First-principles data

[r2SCAN meta-GGA] Nb3Ru4Cu [I4/mmm, No. 139], -2.4% biaxial strain in the (001) plane: strain perpendicular to the (001) plane = 2.563 %
[r2SCAN meta-GGA] Li6S2Se [I4/mmm, No. 139], +0.75% biaxial strain in the (001) plane: strain perpendicular to the (001) plane = -0.336 %
[rVV10] SnGeO2 [P4mm, No. 99], -4.5% biaxial strain in the (001) plane: strain perpendicular to the (001) plane = 3.807 %
[r2SCAN meta-GGA] Cd2OTe [I-42d, No. 122], +3% biaxial strain in the (001) plane: strain perpendicular to the (001) plane = -4.974 %
[r2SCAN meta-GGA] InGaN2 [I-42d], -1% biaxial strain in the (001) plane: strain perpendicular to the (001) plane = 1.272 %
[r2SCAN meta-GGA] Mg2Zn3O5 [I-4m2, No. 119], -3% biaxial strain in the (001) plane: strain perpendicular to the (001) plane = 4.252 %
[r2SCAN meta-GGA] Pd4Se [P-421c, No. 114], -1% biaxial strain in the (001) plane: strain perpendicular to the (001) plane = 1.512 %
[r2SCAN meta-GGA] LaRu2GeP [I4mm, No. 107], +1% biaxial strain in the (001) plane: strain perpendicular to the (001) plane = -1.050 %